{"formula": "cubic Ni4AgIn", "sg": "F-43m", "xc": "r²SCAN", "states at the Fermi level per eV per atom of its element (Ni 3d)": 0.97, "states at the Fermi level per eV per atom of its element (Ag 4d)": 0.064, "states at the Fermi level per eV per atom of its element (In 5s)": 0.16, "states at the Fermi level per eV per atom of its element (In 5p)": 0.22}
{"formula": "orthorhombic Y6Zn5Ga", "sg": "Cmmm", "xc": "r²SCAN", "states at the Fermi level per eV per atom of its element (Y 4d)": 1.35, "states at the Fermi level per eV per atom of its element (Zn 3d)": 0.023, "states at the Fermi level per eV per atom of its element (Ga 4s)": 0.026, "states at the Fermi level per eV per atom of its element (Ga 4p)": 0.34}